Compound & Symmetry & Method & Result \\
\hline
TiMnFeSi & F$\bar{4}$3m, #216 & DFT (r2SCAN) & μ_Ti -0.27 μB; μ_Mn 0.83 μB; μ_Fe 0.53 μB; μ_Si -0.03 μB \\
RbScIn$_2$Cl$_6$ & R$\bar{3}$, #148 & hybrid DFT (HSE06) & computed electronic band gap 4.09 eV \\
Li$_3$Ho$_2$BiSe$_6$ & C2/m, #12 & DFT (r2SCAN) & Bader volume averaged over Li sites 4.1 Å³; Bader volume averaged over Ho sites 15.9 Å³; Bader volume averaged over Bi sites 22.5 Å³; Bader volume averaged over Se sites 35.6 Å³ \\
CeIr2Ge2 & P4/nmm & DFT (r2SCAN) & magnetic moment per atom 0.16 μB per atom \\